Within PBEsol on HSE06 geometries, a substitutional S impurity at the O site adjacent to a substitutional W impurity at the Hf site in monoclinic HfO2 (charge -1, spin 3/2, on the O site with 3 Hf at a mean 2.08 Å, about C1 symmetry, nucleus: W with 5 O at 2.02 to 2.20 Å and 1 S at 2.29 Å, part of the defect and with the most spin) (remark: transition-metal guests' couplings missed their lab check; much of the isotropic part may be the PAW potential's error; the PAW potential made test molecules' isotropic parts too large; the orbital term is left out, and may be large; the isotropic part lacks core polarization) is found to have an isotropic ¹⁸³W hyperfine coupling a of -72.4 MHz. Within DD-PBE0 on HSE06 geometries, a substitutional W impurity at the Hf site adjacent to interstitial O in ordered Hf0.5Zr0.5O2 (Pc, No. 7) (polar orthorhombic phase, Hf and Zr in alternate (001) planes, charge -2, spin 1, about C1 symmetry, nucleus: W with 7 O at 1.98 to 2.28 Å, part of the defect and with the most spin) (remark: transition-metal guests' couplings missed their lab check; much of the isotropic part may be the PAW potential's error; the PAW potential made test molecules' isotropic parts too large; the orbital term is left out, and may be large; the isotropic part lacks core polarization) is found to have an isotropic ¹⁸³W hyperfine coupling a of -165 MHz.